{"compound": "BaTl2Te2", "space_group": "R-3m, #166", "method": "r2SCAN", "net moment [μB/atom]": 0.00}
{"compound": "Ti2Mn3Ge", "space_group": "P63/mmc", "method": "r2SCAN", "remark": "the magnetic order is undecided", "net moment [μB/atom]": 0.18}
{"compound": "Sc5S2", "space_group": "C2/c, #15", "method": "r2SCAN", "net moment [μB/atom]": 0.00}
{"compound": "BaPt2P3", "space_group": "P21/c", "method": "r2SCAN", "net moment [μB/atom]": 0.00}
{"compound": "InNi2Y2", "space_group": "P4/mbm, #127", "method": "r2SCAN+rVV10", "net moment [μB/atom]": 0.00}
{"compound": "Sn5Te6", "space_group": "C2/m, #12", "method": "r2SCAN+rVV10", "net moment [μB/atom]": 0.00}
{"compound": "Zn10Co2Y", "space_group": "Fmmm, #69", "method": "r2SCAN", "net moment [μB/atom]": 0.23}
{"compound": "AlCrSbO6", "space_group": "P-421m", "method": "r2SCAN", "remark": "the magnetic order is undecided", "net moment [μB/atom]": 0.22}
{"compound": "orthorhombic PtSi", "space_group": "Pnma", "method": "r2SCAN", "net moment [μB/atom]": 0.00}
{"compound": "gallium(III) sulfide (Ga2S3)", "space_group": "R-3c, #167", "method": "HSE06", "net moment [μB/atom]": 0.00}
{"compound": "PbTi2C MAX phase", "method": "r2SCAN", "net moment [μB/atom]": 0.00}
{"compound": "ScHf2N3", "space_group": "P-3m1", "method": "r2SCAN", "net moment [μB/atom]": 0.00}
{"compound": "NiCeBC", "space_group": "P4/nmm, #129", "method": "r2SCAN", "remark": "the magnetic order is undecided", "net moment [μB/atom]": 0.10}
{"compound": "CsVOF3", "space_group": "Pbam", "method": "r2SCAN", "net moment [μB/atom]": 0.00}
{"compound": "Ga4Co5Fe", "space_group": "R-3m, #166", "method": "r2SCAN", "net moment [μB/atom]": 0.00}
{"compound": "SrTeO4", "space_group": "Pbcn", "method": "r2SCAN", "net moment [μB/atom]": 0.00}